Calculated properties

crystal & system & theory & remark & result \\
\hline
Sn substituting for Al at the Σ3 (112)[1-10] symmetric tilt grain boundary in CsCl-type RuAl & 2.29 solute atoms per nm² & PBEsol + Landauer transport & the same calculation in r2SCAN missed its lab check on pure metals' clean boundaries; may not be converged & ΔγGB (specific resistance change from the clean GB) -0.016 fΩ m²; resistance–area product (RA) 0.606 fΩ m²; average reflection probability R 45.3 %; area-normalized Landauer conductance 0.7481 ×10¹⁵ S/m² \\
Cl at the Σ5 (310)[001] symmetric tilt grain boundary of Cu (fcc) & replacing Cu, 1.24 solute atoms per nm² & PBEsol + Landauer transport & the same calculation in r2SCAN missed its lab check on pure metals' clean boundaries & ΔγGB (specific resistance change from the clean GB) 0.161 fΩ m²; resistance–area product (RA) 0.313 fΩ m²; average reflection probability R 26.4 %; area-normalized Landauer conductance 0.8443 ×10¹⁵ S/m² \\
bcc Mo with interstitial O at its asymmetric 48.9° Σ51 grain boundary (1 -4 0)/(-10 -2 7) & ML-potential energy ranking 2 of 121 (1 = lowest energy), solute loading 0.81 atoms per nm² & PBEsol + Landauer transport & the same calculation in r2SCAN missed its lab check on pure metals' clean boundaries & ΔγGB (specific resistance change from the clean GB) 0.031 fΩ m²; resistance–area product (RA) 1.01 fΩ m²; mean electron reflectivity seen from the (1 -4 0) grain 57.0 %; mean electron reflectivity seen from the (-10 -2 7) grain 54.8 %; area-normalized Landauer conductance 0.5523 ×10¹⁵ S/m² \\
chlorine as an impurity at the asymmetrical 70° (10 -6 -4 1)//(8 -6 -2 -9) boundary in h.c.p. ruthenium & lowest-energy configuration found, 7.94 solute atoms/nm² & PBEsol + Landauer transport & the same calculation in r2SCAN missed its lab check on pure metals' clean boundaries; the solute changed the boundary's structure; a lower structure may exist; without spin, though a magnetic state lies lower & ΔγGB (specific resistance change from the clean GB) 0.539 fΩ m²; resistance–area product (RA) 1.30 fΩ m²; mean electron reflectivity seen from the (10 -6 -4 1) grain 65.0 %; mean electron reflectivity seen from the (8 -6 -2 -9) grain 69.3 %; area-normalized Landauer conductance 0.5158 ×10¹⁵ S/m² \\